Relaxed structures from a DFT study of interstitial O near the interface of amorphous HfO2 on monolayer WSe2

They can include metastable forms and reference structures, such as a clean host or a free molecule. Learned potentials proposed many of the starting structures, and made any amorphous part.

A periodic cell (H8Hf50O105Se32W16, charge -2), relaxed in HSE06+D3(BJ):
211
Lattice="13.1978 0 0 0 11.4296 0 0 0 20.1295" pbc="T T T"
Se 8.573 0.596 1.548
Se 6.891 3.444 1.526
Se 5.201 6.307 1.549
Se 8.557 6.341 1.537
Se 1.921 0.586 1.605
Se 5.226 0.622 1.587
Se 11.862 0.604 1.594
Se 0.294 3.445 1.575
Se 3.56 3.421 1.587
Se 10.233 3.447 1.55
Se 1.923 6.322 1.578
Se 11.857 6.316 1.559
Se 0.294 9.176 1.587
Se 3.554 9.2 1.597
Se 6.912 9.194 1.57
Se 10.22 9.187 1.575
W 5.247 2.524 3.219
W 8.56 2.508 3.181
W 11.845 2.505 3.239
W 3.56 5.341 3.204
W 0.281 5.357 3.222
W 6.899 5.359 3.161
W 10.201 5.361 3.191
W 1.936 8.219 3.244
W 5.232 8.232 3.184
W 8.558 8.232 3.205
W 11.847 8.211 3.229
W 3.586 11.083 3.249
W 6.909 11.1 3.206
W 10.203 11.086 3.231
W 1.928 2.489 3.252
W 0.289 11.068 3.265
Se 6.93 3.475 4.824
Se 5.234 6.293 4.781
Se 8.534 6.309 4.829
Se 6.891 9.18 4.843
Se 1.942 0.59 4.917
Se 5.265 0.621 4.873
Se 8.547 0.623 4.867
Se 11.835 0.607 4.907
Se 0.281 3.469 4.893
Se 3.586 3.454 4.882
Se 10.178 3.47 4.86
Se 1.924 6.301 4.87
Se 11.827 6.303 4.878
Se 0.287 9.154 4.908
Se 3.607 9.161 4.888
Se 10.194 9.172 4.88
H 5.423 7.253 6.891
O 5.546 3.62 7.335
H 8.377 7.179 7.418
H 2.647 5.516 7.455
H 0.298 0.329 7.597
O 3.349 6.153 7.634
O 0.939 2.055 7.737
O 5.884 6.908 7.657
O 0 10.849 7.745
O 10.901 2.544 7.836
O 8.385 7.865 8.089
O 2.65 9.399 8.204
O 4.137 0.928 8.347
Hf 5.834 2.064 8.511
O 13.064 4.993 8.478
O 0.87 7.678 8.525
O 7.757 1.436 8.585
Hf 12.667 3.104 8.614
Hf 5.05 5.109 8.584
O 6.103 10.294 8.941
Hf 2.415 1.94 9.044
O 3.225 3.8 8.975
O 11.817 8.599 8.979
O 10.624 6.275 9.146
Hf 2.778 7.487 9.143
Hf 0.502 9.631 9.157
Hf 6.562 8.12 9.321
Hf 3.974 10.42 9.293
Hf 9.922 2.066 9.416
Hf 9.957 8.136 9.495
Hf 12.688 6.606 9.607
O 4.56 8.426 9.556
O 2.115 0.05 9.828
O 5.84 3.625 9.805
O 8.757 3.757 9.764
O 9.741 11.377 9.765
O 6.369 6.172 9.892
Hf 7.619 11.29 9.988
O 11.829 1.365 10.125
O 8.227 9.236 10.053
O 0.905 2.946 10.179
O 3.932 5.901 10.214
O 11.325 3.628 10.351
O 5.968 1.261 10.499
O 1.59 6.268 10.576
O 2.12 9.088 10.619
Hf 9.951 5.138 10.808
Hf 2.548 4.353 10.949
O 13.018 10.623 10.943
O 3.268 2.269 11.082
Hf 7.288 3.118 11.1
O 9.095 7.024 11.128
O 13.08 8.041 11.204
O 8.449 1.402 11.332
O 10.541 9.1 11.324
O 4.242 10.709 11.35
Hf 11.125 11.195 11.285
O 11.703 5.997 11.46
O 6.383 8.049 11.552
Hf 5.318 6.174 11.737
Hf 12.737 2.686 11.768
O 7.089 10.531 11.831
Hf 1.713 10.994 11.829
Hf 1.698 7.766 12.138
Hf 8.487 8.819 12.175
Hf 4.57 1.331 12.26
O 9.078 4.019 12.293
O 1.012 4.239 12.35
O 6.657 4.733 12.253
O 3.961 4.674 12.355
O 3.792 7.826 12.451
O 11.259 1.35 12.583
Hf 5.266 9.423 12.618
O 0.778 1.258 12.651
Hf 11.687 7.665 12.677
O 6.428 2.239 12.841
O 9.395 10.673 13.021
O 3.025 0.284 13.216
O 1.42 9.509 13.186
Hf 7.69 0.568 13.252
O 11.894 3.728 13.318
O 0.451 7.096 13.589
O 5.611 11.354 13.618
O 9.777 8.121 13.662
O 7.166 8.938 13.785
O 12.011 9.436 13.803
O 3.74 2.518 13.938
Hf 7.864 4.13 13.908
O 5.279 6.344 13.965
O 8.659 2.163 14.148
Hf 0.107 5.054 14.078
O 8.039 6.155 14.134
Hf 10.63 2.411 14.208
O 11.45 6.194 14.159
Hf 1.955 1.567 14.405
Hf 4.262 4.396 14.378
O 2.685 5.649 14.515
O 4.807 9.042 14.623
O 0.756 3.143 14.824
Hf 10.334 9.958 14.834
Hf 6.668 7.464 15.023
O 10.712 0.559 15.072
O 6.209 3.982 15.063
Hf 0.411 9.361 15.134
O 9.626 4.281 15.194
Hf 9.78 6.479 15.196
Hf 3.545 7.336 15.184
O 7.662 11.38 15.216
O 1.267 11.278 15.41
Hf 5.623 10.752 15.559
O 2.239 8.707 15.776
O 11.511 2.635 16.099
O 13.165 5.162 16.101
O 10.259 8.294 16.08
O 12.02 10.159 16.254
O 5.216 7.08 16.35
O 2.321 2.091 16.467
O 7.962 6.922 16.455
O 4.199 4.042 16.551
O 0.004 7.842 16.63
O 6.045 1.188 16.682
O 6.585 9.39 16.677
O 4.026 11.113 16.817
Hf 0.241 3.24 16.866
Hf 11.435 0.592 17.03
Hf 8.228 0.823 17.021
O 8.083 2.908 16.964
Hf 6.146 3.399 17.028
O 2.978 6.584 17.009
O 9.596 10.695 16.953
O 10.151 5.857 17.174
Hf 10.092 3.748 17.255
Hf 1.932 0.158 17.368
O 0.092 1.196 17.569
Hf 12.425 6.204 17.793
Hf 1.744 7.999 17.792
O 9.962 1.677 17.902
Hf 10.602 9.033 17.911
O 6.458 5.137 18.023
Hf 3.186 3.126 18.076
O 11.911 4.167 18.118
Hf 4.721 6.423 18.155
Hf 8.135 6.418 18.303
O 1.411 9.942 18.259
Hf 5.036 0.532 18.433
O 1.394 3.754 18.373
O 7.285 0.036 18.594
Hf 6.936 9.405 18.602
O 5.193 2.603 18.662
O 8.788 8.424 18.694
O 3.089 1.137 18.791
O 0.821 6.616 18.845
O 11.416 7.573 18.84
O 11.532 10.699 18.795
O 6.411 7.455 18.917
O 3.644 8.027 18.926
O 8.982 4.582 18.961
O 3.583 4.984 19.147
H 12.451 10.549 19.052
H 2.666 5.305 19.219
H 4.115 8.863 19.164
O 5.176 10.125 19.228
H 8.401 3.984 19.438

A periodic cell (H8Hf50O105Se32W16, charge +1, net moment 1 μB), relaxed in HSE06+D3(BJ):
211
Lattice="13.1978 0 0 0 11.4296 0 0 0 20.1295" pbc="T T T"
Se 1.942 0.601 1.633
Se 5.221 0.64 1.609
Se 8.592 0.618 1.552
Se 11.87 0.604 1.615
Se 0.315 3.44 1.588
Se 3.581 3.444 1.618
Se 6.902 3.458 1.585
Se 10.244 3.452 1.571
Se 1.948 6.321 1.619
Se 5.216 6.292 1.561
Se 8.578 6.327 1.577
Se 11.877 6.317 1.593
Se 0.305 9.175 1.601
Se 3.556 9.221 1.586
Se 10.233 9.187 1.574
Se 6.921 9.189 1.676
W 8.592 2.506 3.222
W 0.292 5.335 3.249
W 10.227 5.349 3.228
W 6.898 5.388 3.214
W 5.143 8.182 3.208
W 6.924 11.202 3.23
W 1.949 2.509 3.286
W 5.241 2.529 3.263
W 11.855 2.519 3.262
W 3.605 5.352 3.255
W 8.656 8.197 3.257
W 11.847 8.233 3.252
W 1.962 8.253 3.266
W 0.305 11.061 3.283
W 3.599 11.076 3.287
W 10.2 11.078 3.254
Se 6.851 9.194 4.67
Se 1.944 0.597 4.945
Se 5.268 0.641 4.923
Se 8.579 0.636 4.915
Se 11.85 0.609 4.921
Se 0.293 3.461 4.931
Se 3.597 3.469 4.935
Se 6.941 3.481 4.86
Se 10.205 3.467 4.906
Se 1.925 6.312 4.879
Se 5.253 6.307 4.885
Se 8.571 6.277 4.873
Se 11.854 6.312 4.906
Se 0.299 9.161 4.935
Se 3.592 9.169 4.942
Se 10.24 9.193 4.934
O 6.563 9.313 6.335
H 8.864 7.452 6.95
H 2.742 5.86 7.135
O 3.49 6.306 7.544
H 0.276 0.368 7.618
O 5.667 3.456 7.633
O 0.987 2.141 7.744
O 8.658 8.053 7.668
O 10.989 2.508 7.815
O 13.134 10.903 7.756
H 7.182 6.189 7.938
O 6.327 6.62 8.025
Hf 6.029 1.612 8.137
O 4.037 0.962 8.214
O 2.533 9.552 8.171
Hf 6.641 8.73 8.292
O 8.045 1.289 8.356
O 13.07 5.044 8.418
O 0.928 7.68 8.496
Hf 12.685 3.174 8.62
Hf 4.891 5.018 8.623
O 6.13 10.802 8.634
O 11.833 8.582 8.901
O 10.594 6.322 8.98
O 4.757 8.67 8.963
Hf 2.448 2.019 9.053
O 3.187 3.96 9.075
Hf 2.872 7.637 9.056
Hf 0.486 9.637 9.119
Hf 3.921 10.562 9.215
Hf 9.899 2.034 9.348
Hf 9.922 8.183 9.357
Hf 12.659 6.662 9.525
O 8.717 3.723 9.618
O 8.035 9.247 9.686
O 9.794 11.264 9.761
O 2.132 0.152 9.871
Hf 7.766 11.342 9.936
O 6.057 1.744 10.065
O 4.207 6.376 10.061
O 0.856 2.927 10.215
O 6.094 4.763 10.197
O 11.696 1.376 10.304
O 11.318 3.685 10.305
Hf 9.888 5.17 10.602
O 1.722 6.28 10.551
O 2.216 9.128 10.569
O 8.944 7.031 10.865
O 12.976 10.617 10.91
Hf 2.354 4.358 11.042
O 3.3 2.339 11.058
Hf 7.215 3.276 11.069
O 13.121 8.045 11.124
O 8.472 1.462 11.168
O 10.44 9.056 11.216
O 4.469 10.773 11.208
O 11.585 6.092 11.338
Hf 11.068 11.144 11.379
O 6.386 7.891 11.651
O 7.172 10.506 11.714
Hf 12.611 2.661 11.801
Hf 5.313 6.13 11.756
Hf 1.596 11.049 11.807
O 8.805 4.269 12.092
Hf 1.737 7.759 12.078
Hf 8.414 8.691 12.08
Hf 4.515 1.286 12.236
O 3.77 4.868 12.311
O 0.87 4.245 12.375
O 3.783 7.89 12.448
O 0.776 1.304 12.643
O 6.379 2.023 12.58
O 6.326 4.521 12.629
Hf 11.694 7.671 12.617
Hf 5.296 9.365 12.595
O 11.326 1.246 12.795
O 9.453 10.714 12.95
O 1.366 9.527 13.134
O 3.002 0.253 13.15
Hf 7.711 0.533 13.18
O 11.778 3.728 13.334
O 0.481 7.028 13.498
O 9.766 8.1 13.537
O 5.633 11.296 13.587
O 11.965 9.493 13.675
O 3.776 2.528 13.846
O 7.19 8.98 13.751
O 8.659 2.237 13.889
Hf 7.919 4.204 13.936
O 5.276 6.391 13.993
Hf 0.018 5.054 14.123
O 8.062 6.219 14.096
O 11.457 6.226 14.118
Hf 10.602 2.383 14.309
Hf 4.454 4.388 14.301
Hf 1.993 1.621 14.378
O 2.831 5.544 14.623
O 4.822 9.011 14.637
O 0.725 3.139 14.826
Hf 10.309 10.015 14.787
Hf 6.676 7.522 15.043
Hf 0.426 9.497 15.001
O 6.346 3.924 15.124
O 7.744 11.342 15.147
O 9.671 4.27 15.183
Hf 9.795 6.503 15.181
Hf 3.548 7.272 15.228
O 10.254 0.639 15.378
O 1.359 11.285 15.357
Hf 5.693 10.73 15.521
O 2.021 8.523 15.744
O 10.236 8.35 15.972
O 12.025 10.347 16.005
O 11.556 2.589 16.148
O 13.145 5.194 16.157
O 2.37 2.087 16.42
O 7.99 6.869 16.43
O 5.243 7.063 16.38
O 4.323 3.961 16.502
O 6.14 1.14 16.646
O 6.694 9.339 16.599
O 4.09 11.068 16.794
O 8.203 2.841 16.936
Hf 0.291 3.228 16.881
Hf 8.39 0.763 16.953
O 12.866 7.999 16.955
Hf 6.259 3.378 17.076
O 10.212 5.843 17.148
O 3 6.615 17.087
Hf 11.464 0.557 17.178
O 9.705 10.587 17.249
Hf 2.02 0.169 17.347
Hf 10.147 3.716 17.301
O 0.168 1.187 17.57
Hf 1.704 7.999 17.822
Hf 10.879 8.877 17.83
O 10.044 1.678 18.044
Hf 3.287 3.117 18.024
Hf 12.411 6.128 17.958
O 6.51 5.127 18.067
O 11.954 4.098 18.2
Hf 4.785 6.468 18.199
O 1.492 3.76 18.341
Hf 8.217 6.42 18.291
O 1.454 9.963 18.256
Hf 5.144 0.489 18.386
O 7.37 0.024 18.541
Hf 7.118 9.404 18.515
O 8.898 8.352 18.648
O 5.277 2.556 18.672
O 11.879 10.501 18.716
O 3.17 1.127 18.752
H 12.841 10.359 18.801
O 0.857 6.612 18.922
O 6.491 7.48 18.93
O 9.04 4.57 18.984
O 11.293 7.381 19.025
O 3.651 8.067 18.964
O 3.68 4.959 19.145
H 4.162 8.894 19.149
H 2.754 5.263 19.181
O 5.33 10.104 19.223
H 8.426 3.972 19.418

A periodic cell (H8Hf50O105Se32W16, charge -1, net moment 1 μB), relaxed in HSE06+D3(BJ):
211
Lattice="13.1978 0 0 0 11.4296 0 0 0 20.1295" pbc="T T T"
Se 8.721 0.594 1.546
Se 10.386 3.427 1.537
Se 8.712 6.311 1.518
Se 12.03 6.297 1.54
Se 10.395 9.185 1.531
Se 2.099 0.587 1.615
Se 5.382 0.617 1.608
Se 12.026 0.596 1.57
Se 0.468 3.431 1.565
Se 3.732 3.426 1.608
Se 7.044 3.437 1.552
Se 2.104 6.312 1.589
Se 5.366 6.301 1.556
Se 0.468 9.178 1.563
Se 3.726 9.209 1.602
Se 7.069 9.193 1.564
W 5.404 2.518 3.244
W 8.724 2.499 3.193
W 12.01 2.496 3.222
W 0.44 5.34 3.211
W 3.751 5.345 3.228
W 10.372 5.344 3.169
W 7.053 5.362 3.176
W 2.097 8.229 3.233
W 5.388 8.221 3.195
W 8.752 8.213 3.154
W 12.019 8.206 3.196
W 7.07 11.098 3.22
W 10.366 11.076 3.209
W 2.091 2.49 3.263
W 0.45 11.063 3.251
W 3.75 11.077 3.275
Se 7.092 3.474 4.845
Se 2.071 6.303 4.841
Se 5.419 6.311 4.841
Se 8.721 6.301 4.803
Se 7.049 9.161 4.799
Se 10.372 9.162 4.845
Se 2.088 0.584 4.924
Se 5.434 0.62 4.904
Se 8.729 0.609 4.868
Se 11.992 0.599 4.886
Se 0.432 3.461 4.889
Se 3.744 3.456 4.902
Se 10.353 3.465 4.852
Se 11.989 6.301 4.855
Se 3.753 9.146 4.892
Se 0.44 9.153 4.892
O 6.219 9.379 6.553
H 2.898 6.083 6.888
H 8.789 7.574 6.895
H 0.234 0.369 7.613
O 3.512 6.35 7.584
O 5.636 3.438 7.659
O 8.585 8.101 7.672
O 0.936 2.128 7.765
O 10.938 2.502 7.835
O 13.089 10.913 7.796
H 7.159 6.188 7.976
Hf 5.977 1.586 8.143
O 6.295 6.595 8.088
O 3.984 0.954 8.235
O 2.486 9.54 8.208
Hf 6.546 8.717 8.34
O 7.994 1.272 8.384
O 13.011 5.037 8.454
O 0.877 7.68 8.519
Hf 12.639 3.162 8.628
Hf 4.856 5.006 8.618
O 6.046 10.818 8.784
O 11.783 8.585 8.917
O 10.541 6.321 8.989
Hf 2.401 2.009 9.063
O 3.147 3.941 9.084
Hf 2.822 7.623 9.081
O 4.682 8.661 9.108
Hf 0.447 9.639 9.134
Hf 9.867 8.187 9.348
Hf 3.871 10.556 9.255
Hf 9.857 2.029 9.361
Hf 12.607 6.664 9.537
O 8.665 3.715 9.631
O 8.024 9.263 9.738
O 9.765 11.28 9.775
O 2.078 0.151 9.899
Hf 7.722 11.337 9.961
O 5.999 1.778 10.077
O 4.123 6.319 10.09
O 0.815 2.935 10.225
O 6.051 4.769 10.212
O 11.676 1.375 10.305
O 11.258 3.674 10.321
Hf 9.837 5.167 10.606
O 1.657 6.285 10.572
O 2.149 9.136 10.61
O 8.895 7.028 10.871
O 12.933 10.608 10.936
Hf 2.324 4.369 11.033
O 3.249 2.335 11.081
Hf 7.158 3.269 11.072
O 13.065 8.04 11.147
O 8.417 1.456 11.199
O 10.403 9.051 11.223
O 11.533 6.084 11.35
O 4.385 10.776 11.262
Hf 11.029 11.142 11.38
O 6.333 7.884 11.66
O 7.098 10.509 11.738
Hf 12.577 2.656 11.802
Hf 5.267 6.12 11.762
Hf 1.556 11.024 11.834
O 8.759 4.269 12.102
Hf 1.683 7.761 12.105
Hf 8.362 8.696 12.064
Hf 4.457 1.286 12.261
O 3.729 4.853 12.327
O 0.833 4.247 12.373
O 3.731 7.885 12.474
O 6.323 2.022 12.6
O 6.278 4.516 12.639
Hf 11.635 7.673 12.62
Hf 5.251 9.364 12.611
O 0.729 1.295 12.652
O 11.277 1.245 12.793
O 9.403 10.714 12.945
O 2.948 0.246 13.187
Hf 7.657 0.535 13.19
O 1.31 9.512 13.169
O 11.73 3.726 13.327
O 0.429 7.026 13.522
O 9.712 8.102 13.537
O 5.585 11.295 13.615
O 11.917 9.481 13.703
O 7.153 8.976 13.753
O 8.612 2.236 13.901
O 3.723 2.521 13.867
Hf 7.875 4.202 13.94
O 5.241 6.388 14.002
Hf 13.166 5.048 14.108
O 8.016 6.216 14.101
O 11.404 6.221 14.116
Hf 10.557 2.382 14.305
Hf 4.41 4.379 14.308
Hf 1.935 1.606 14.392
O 2.794 5.54 14.628
O 4.796 9.006 14.651
O 0.672 3.134 14.817
Hf 10.252 10.016 14.783
O 6.304 3.925 15.13
Hf 6.643 7.524 15.055
Hf 0.361 9.452 15.058
O 9.63 4.271 15.179
Hf 9.748 6.505 15.182
Hf 3.524 7.265 15.229
O 7.709 11.342 15.156
O 10.223 0.637 15.369
O 1.287 11.275 15.379
Hf 5.655 10.726 15.545
O 2.031 8.544 15.745
O 10.185 8.354 15.972
O 11.955 10.335 16.031
O 11.516 2.591 16.139
O 13.114 5.194 16.134
O 2.313 2.095 16.422
O 7.955 6.859 16.437
O 5.214 7.061 16.388
O 4.283 3.949 16.498
O 6.673 9.344 16.615
O 6.101 1.142 16.653
O 4.045 11.083 16.794
O 8.162 2.849 16.924
Hf 0.255 3.23 16.874
O 12.883 8.013 16.866
Hf 8.339 0.774 16.963
Hf 6.222 3.391 17.087
O 10.185 5.845 17.133
O 2.974 6.605 17.084
Hf 11.42 0.569 17.177
Hf 1.979 0.175 17.35
Hf 10.11 3.727 17.295
O 9.643 10.606 17.259
O 0.12 1.199 17.575
Hf 1.697 8.009 17.814
Hf 10.818 8.905 17.824
Hf 12.39 6.142 17.916
O 10.001 1.692 18.037
Hf 3.247 3.128 18.03
O 6.471 5.137 18.069
O 11.925 4.114 18.175
Hf 4.754 6.482 18.214
O 1.408 9.969 18.243
O 1.455 3.786 18.321
Hf 8.181 6.427 18.308
Hf 5.106 0.503 18.401
Hf 7.09 9.423 18.548
O 7.325 0.047 18.555
O 8.875 8.357 18.631
O 3.132 1.143 18.744
O 5.239 2.571 18.671
O 11.826 10.521 18.713
H 12.783 10.378 18.826
O 0.824 6.626 18.884
O 6.467 7.492 18.914
O 3.622 8.091 18.931
O 9.013 4.572 18.959
O 11.288 7.405 18.969
O 3.652 4.964 19.135
H 4.129 8.918 19.139
H 2.731 5.272 19.204
O 5.278 10.1 19.174
H 8.457 3.985 19.479

A periodic cell (H8Hf50O104Se32W16), relaxed in r2SCAN+rVV10:
210
Lattice="13.1978 0 0 0 11.4296 0 0 0 20.1295" pbc="T T T"
Se 1.974 0.681 1.644
Se 5.278 0.713 1.62
Se 8.623 0.687 1.572
Se 11.915 0.695 1.621
Se 0.348 3.541 1.612
Se 3.611 3.521 1.633
Se 6.938 3.544 1.562
Se 10.287 3.539 1.573
Se 1.983 6.41 1.618
Se 5.25 6.404 1.59
Se 8.604 6.429 1.56
Se 11.916 6.404 1.59
Se 0.343 9.268 1.61
Se 3.608 9.298 1.628
Se 6.959 9.288 1.589
Se 10.27 9.277 1.596
W 8.617 2.601 3.22
W 6.948 5.461 3.214
W 10.255 5.452 3.23
W 5.285 8.33 3.235
W 8.608 8.327 3.242
W 1.975 2.583 3.306
W 5.299 2.618 3.271
W 11.897 2.597 3.283
W 3.621 5.444 3.272
W 0.336 5.451 3.276
W 1.985 8.315 3.283
W 11.897 8.303 3.269
W 0.34 11.157 3.309
W 3.639 11.179 3.302
W 6.966 11.192 3.251
W 10.256 11.175 3.27
Se 8.607 0.716 4.919
Se 3.632 3.547 4.945
Se 6.992 3.57 4.875
Se 10.23 3.565 4.913
Se 1.976 6.409 4.936
Se 5.3 6.411 4.881
Se 8.595 6.405 4.878
Se 11.876 6.398 4.936
Se 3.653 9.258 4.937
Se 6.948 9.273 4.903
Se 10.244 9.263 4.934
Se 1.99 0.679 4.981
Se 5.332 0.721 4.95
Se 11.886 0.696 4.962
Se 0.327 3.56 4.961
Se 0.336 9.243 4.962
H 5.452 7.087 7.224
O 5.493 3.517 7.315
H 8.401 6.926 7.41
H 2.494 5.3 7.531
H 0.342 0.234 7.622
O 3.283 5.83 7.71
O 0.929 2.02 7.802
O 10.961 2.545 7.812
O 0.101 10.737 7.792
O 3.541 9.099 8.032
Hf 5.944 1.767 8.142
O 5.587 6.76 8.125
O 8.315 7.612 8.086
O 4.029 0.977 8.303
O 13.154 5.019 8.44
O 7.956 1.388 8.48
O 1.064 7.726 8.519
Hf 12.694 3.139 8.62
Hf 4.913 4.747 8.746
O 11.883 8.579 8.907
O 10.677 6.317 9.041
Hf 2.99 7.48 9.005
O 6.029 11.177 8.987
Hf 2.377 1.814 9.127
Hf 9.918 2.046 9.339
O 3.215 3.696 9.252
Hf 0.477 9.604 9.314
Hf 4.114 10.443 9.343
Hf 9.981 8.174 9.351
Hf 12.753 6.637 9.54
O 8.778 3.776 9.639
Hf 6.821 7.537 9.655
O 2.075 11.276 9.72
O 9.868 11.265 9.707
O 5.791 2.913 9.758
O 8.153 9.195 9.907
Hf 7.818 11.237 9.9
O 6.411 5.526 10.135
O 5.217 8.767 10.08
O 11.778 1.372 10.203
O 0.853 2.949 10.242
O 11.339 3.676 10.336
O 3.933 6.026 10.276
O 2.344 8.958 10.431
O 1.474 6.189 10.638
Hf 9.957 5.167 10.67
O 8.848 7.011 10.794
Hf 7.307 3.319 11.04
Hf 2.328 4.404 11.011
O 13.054 10.67 11.016
O 8.36 1.448 11.117
O 13.146 8.136 11.1
O 3.038 1.839 11.184
O 10.521 9.007 11.231
Hf 11.136 11.179 11.341
O 11.641 6.119 11.385
O 4.146 10.807 11.439
O 7.058 10.495 11.691
Hf 12.649 2.693 11.816
O 6.554 7.696 11.831
Hf 5.181 6.043 11.924
Hf 1.776 11.154 11.857
Hf 1.752 7.816 12.069
Hf 8.499 8.766 12.146
O 8.91 4.284 12.173
O 6.283 1.95 12.36
O 0.905 4.196 12.434
O 3.796 4.56 12.386
Hf 5.303 9.368 12.432
Hf 4.376 1.307 12.528
O 6.413 4.503 12.479
O 3.809 7.76 12.472
O 11.211 1.345 12.649
Hf 11.746 7.706 12.647
O 0.737 1.28 12.72
O 9.392 10.694 12.884
O 1.429 9.553 13.075
Hf 7.629 0.53 13.158
O 11.798 3.762 13.349
O 2.944 0.197 13.49
O 0.465 7.138 13.523
O 9.806 8.073 13.542
O 5.595 11.287 13.575
O 11.961 9.538 13.728
O 7.285 9.052 13.806
O 8.565 2.251 13.857
Hf 7.823 4.216 13.96
O 3.65 2.49 14.069
Hf 0.08 5.093 14.145
O 7.995 6.223 14.107
O 5.194 6.253 14.068
Hf 10.546 2.447 14.242
O 11.472 6.243 14.162
Hf 1.826 1.552 14.537
Hf 4.173 4.38 14.486
O 2.586 5.643 14.533
O 4.855 8.986 14.518
Hf 10.261 10.01 14.805
O 0.659 3.159 14.886
O 6.161 3.855 15.046
Hf 6.625 7.562 15.007
O 7.632 0.044 15.144
O 10.469 0.615 15.137
Hf 0.35 9.386 15.113
O 9.603 4.292 15.165
Hf 9.761 6.505 15.168
Hf 3.497 7.351 15.174
Hf 5.56 10.749 15.53
O 1.133 11.279 15.493
O 2.186 8.735 15.736
O 10.185 8.333 16.003
O 11.46 2.642 16.128
O 13.133 5.194 16.156
O 11.922 10.204 16.185
O 7.912 6.955 16.422
O 5.174 7.192 16.361
O 2.245 2.115 16.536
O 4.155 4.055 16.576
O 13.117 7.904 16.631
O 6.588 9.439 16.637
O 5.99 1.174 16.663
O 3.954 11.105 16.802
O 8.062 2.909 16.879
Hf 0.189 3.255 16.942
Hf 8.188 0.819 17.004
Hf 6.122 3.392 17.047
O 2.935 6.592 16.99
O 9.518 10.678 16.991
Hf 11.365 0.612 17.07
O 10.116 5.88 17.138
Hf 10.05 3.763 17.279
Hf 1.876 0.161 17.447
O 0.023 1.21 17.631
Hf 12.378 6.213 17.838
Hf 1.705 8.013 17.784
O 9.9 1.692 17.944
Hf 10.585 9.026 17.871
O 6.422 5.161 17.978
Hf 3.149 3.146 18.139
Hf 4.691 6.464 18.146
O 11.855 4.183 18.164
Hf 8.098 6.447 18.282
O 1.362 9.939 18.306
Hf 5 0.53 18.426
O 1.354 3.781 18.437
O 7.235 0.074 18.595
Hf 6.933 9.439 18.59
O 5.17 2.607 18.671
O 8.77 8.431 18.658
O 3.055 1.145 18.827
O 0.793 6.641 18.849
O 11.483 10.687 18.776
O 8.937 4.603 18.943
O 6.384 7.489 18.896
O 11.348 7.57 18.858
O 3.591 8.048 18.918
H 12.381 10.565 19.12
O 3.574 5.016 19.151
H 4.066 8.886 19.166
O 5.148 10.121 19.198
H 2.662 5.349 19.277
H 8.391 4.022 19.49
